First-principles data

[r2SCAN+rVV10] tetragonal (P42/nmc) Hf0.5Zr0.5O2 with Sr on 6.25% of the cation sites and W on 6.25% of the cation sites, stress-free, one quasi-random Hf14Zr14Sr2W2O64 cell (remark: the tetragonal cell is distorted, and is tetragonal only on average): effective coordination of W atoms = 5.0, average bond length of W = 1.875 angstrom, effective coordination of O atoms = 3.0, average bond length of O = 2.110 angstrom
[r2SCAN+rVV10] monoclinic P21/c Hf₀.₅Zr₀.₅O₂ co-doped with Ba (6.25%) and W (6.25%) on the cation sublattice, relaxed lattice parameters and positions (zero stress), one Hf₁₄Zr₁₄Ba₂W₂O₆₄ SQS, no configurational averaging: effective coordination of W atoms = 5.5, average bond length of W = 1.910 angstrom, effective coordination of O atoms = 3.0, average bond length of O = 2.099 angstrom
[r2SCAN+rVV10] Hf₀.₅Zr₀.₅O₂ + 6.25 at.% Y + 3.12 at.% W (cation basis), orthorhombic Pbca, antipolar, relaxed lattice parameters and positions (zero stress), one Zr₁₅Hf₁₄Y₂WO₆₄ SQS, no configurational averaging: effective coordination of W atoms = 6.6, average bond length of W = 1.982 angstrom, effective coordination of O atoms = 3.4, average bond length of O = 2.135 angstrom